{"formula": "Cp adlayer on Al-terminated NiAl(100)", "case": "1.49 nm² cell", "xc": "optB88-vdW//rev-vdW-DF2", "remark": "not checked against measurements; a forced packing, past saturation", "adsorbate formation energy averaged over the layer, 5.4 nm⁻², with chemical potentials set by CH4(g) and H2(g) [eV]": 5.19}
{"formula": "an adlayer of CHC on Al/Cu-terminated θ-CuAl2(101)", "case": "1.41 nm² cell", "xc": "r2SCAN+rVV10//rev-vdW-DF2", "remark": "not checked against measurements; the surface itself rearranges; lies above a mixture of thinner and denser layers in rev-vdW-DF2", "adsorbate formation energy averaged over the layer, 7.1 nm⁻², with chemical potentials set by CH4(g) and H2(g) [eV]": 3.76, "adsorbate formation energy averaged over the layer, 9.9 nm⁻², with chemical potentials set by CH4(g) and H2(g) [eV]": 4.00}
{"formula": "adlayer of Al(CH3) on the Al-terminated (110) facet of ZrAl3 in the D0₂₃ structure", "case": "1.47 nm² cell", "xc": "rev-vdW-DF2", "remark": "not checked against measurements", "average formation energy per adsorbate at a coverage of 10.9 nm⁻², relative to bulk Al and gas-phase CH4 and H2 [eV]": 0.51}
{"formula": "CH3O overlayer on the Al/Cu-terminated η2-CuAl(001) surface, indexed with b < c < a", "case": "1.23 nm² cell", "xc": "r2SCAN+rVV10//rev-vdW-DF2", "remark": "not checked against measurements; the surface itself rearranges; may be far too high, as forms that rebuild the surface were set aside", "coverage-dependent average formation energy per adsorbate, θ = 8.9 nm⁻², relative to CH4, H2O and H2 in the gas phase [eV]": -0.10, "coverage-dependent average formation energy per adsorbate, θ = 9.7 nm⁻², relative to CH4, H2O and H2 in the gas phase [eV]": 0.07}
{"formula": "adsorbed SiCl on the (100) surface of rhodium", "case": "1.16 nm² cell", "xc": "rev-vdW-DF2", "coverage-dependent average formation energy per adsorbate, θ = 0.9 nm⁻², relative to SiH4, HCl and H2 in the gas phase [eV]": -3.57, "coverage-dependent average formation energy per adsorbate, θ = 6.9 nm⁻², relative to SiH4, HCl and H2 in the gas phase [eV]": -3.73, "coverage-dependent average formation energy per adsorbate, θ = 7.7 nm⁻², relative to SiH4, HCl and H2 in the gas phase [eV]": -3.57, "coverage-dependent average formation energy per adsorbate, θ = 8.6 nm⁻², relative to SiH4, HCl and H2 in the gas phase [eV]": -3.43, "coverage-dependent average formation energy per adsorbate, θ = 10.3 nm⁻², relative to SiH4, HCl and H2 in the gas phase [eV]": -3.13}
{"formula": "Al-terminated Ni2Al3(10-11) with an adlayer of NH", "case": "1.21 nm² cell", "xc": "r2SCAN+rVV10//rev-vdW-DF2", "remark": "not checked against measurements", "adsorbate formation energy averaged over the layer, 0.8 nm⁻², with chemical potentials set by NH3(g) and H2(g) [eV]": -1.33, "adsorbate formation energy averaged over the layer, 2.5 nm⁻², with chemical potentials set by NH3(g) and H2(g) [eV]": -1.35, "adsorbate formation energy averaged over the layer, 4.1 nm⁻², with chemical potentials set by NH3(g) and H2(g) [eV]": -1.34}
{"formula": "Cp/Ir(100)", "case": "1.86 nm² cell", "xc": "r2SCAN+rVV10//rev-vdW-DF2", "remark": "not checked against measurements; a forced packing, past saturation", "adsorbate formation energy averaged over the layer, 3.8 nm⁻², with chemical potentials set by CH4(g) and H2(g) [eV]": 4.41, "adsorbate formation energy averaged over the layer, 4.3 nm⁻², with chemical potentials set by CH4(g) and H2(g) [eV]": 4.97, "adsorbate formation energy averaged over the layer, 4.8 nm⁻², with chemical potentials set by CH4(g) and H2(g) [eV]": 5.45}
{"formula": "acetylacetonate (acac) adlayer on Al/Ru-terminated RuAl(110)", "case": "1.01 nm² cell, acac: acetylacetonate", "xc": "RPBE//rev-vdW-DF2", "remark": "not checked against measurements; the surface itself rearranges", "coverage-dependent average formation energy per adsorbate, θ = 4.9 nm⁻², relative to CH4, H2O and H2 in the gas phase [eV]": 7.44}